Formula	Theory	C-C distance in the transition state (breaking bond) [Å]	Magnitude of the transition state's imaginary frequency (rigid slab) [cm-1]	Net Bader charge on the adsorbate in the transition state [e]	Zero-point correction to the forward barrier [eV]
the reaction cyclo[CCCH2CH2CCCH2CH]* → CCH2CH2CCCH2CHC* on Ru(0001)	rev-vdW-DF2	1.92	363	-1.15	-0.04